DFT results

compound  symmetry  case  functional  remark  result
MgGeN₂  R3m, rhombohedral  -  r²SCAN  doubtful  hole conductivity effective mass (directional harmonic mean) 0.561 m_e
2H-SnS2  P-3m1  sheet, 1 layer  LDA (VWN)  -  hole conductivity effective mass (directional harmonic mean) 0.443 m_e
zircon-type HfSiO₄  -  -  DFT-LDA  -  hole conductivity effective mass (directional harmonic mean) 2.306 m_e; highest phonon frequency at q = 0 for the cell used in the calculation 1033 cm⁻¹
HfPb2Si3N8  Pm  -  GGA-PBEsol  doubtful  hole conductivity effective mass (directional harmonic mean) 1.287 m_e
ordered InSe₀.₅S₀.₅  P3̄m1, trigonal  -  r2SCAN+D3(BJ)  -  hole conductivity effective mass (directional harmonic mean) 0.263 m_e
In2AlGaO6  Pm  -  DFT-LDA  doubtful  hole conductivity effective mass (directional harmonic mean) 1.887 m_e
SiTeS  I2₁2₁2₁, orthorhombic  -  GGA-PBE  -  hole conductivity effective mass (directional harmonic mean) 0.762 m_e; G_Hill 13.54 GPa; Young's modulus (Voigt–Reuss–Hill average) 32.63 GPa; highest phonon frequency at q = 0 for the cell used in the calculation 486.3 cm⁻¹; ΔE_mix vs. I4̄2d SiS₂ and I4̄2d SiTe₂ 30.97 meV/atom; Poisson's ratio (Voigt–Reuss–Hill average) 0.205
LaY₂AlO₆  Cmc2₁, orthorhombic  -  RPBE  -  hole conductivity effective mass (directional harmonic mean) 2.041 m_e